Calculated properties

Within PET-OMAD-S (machine-learned potential), Ti2GaSi3 in No. 38 (remark: without LO-TO splitting) is found to have a top zone-centre optical mode of 436 cm⁻¹.